Simulation summary

## ordered Sn₀.₂Si₀.₈C [P3m1, trigonal], substitutional Ga on the Si site (site 4 of 4), 1 in 16
SevenNet-0 (machine-learned potential) results
energy of substitution: 1.38 eV

## HgK₄P₂ [R3̄m, rhombohedral], substitutional Rb on the K site (10-fold site), 1 in 16
MACE-MPA-0 (machine-learned potential) results
energy of substitution: 0.13 eV

## SnMgAs₂ [R3m, rhombohedral], substitutional Ge on the As site (next to 3 Mg and 1 Sn), 1 in 14
PET-OMAD-S (machine-learned potential) results
energy of substitution: 1.66 eV

## ScGe₂SbTe₅ [P3m1, trigonal], substitutional Hf on the Sc site, 1 in 4
rSCAN results
remark: doubtful: it includes the strain energy of another functional's geometry
energy of substitution: 1.47 eV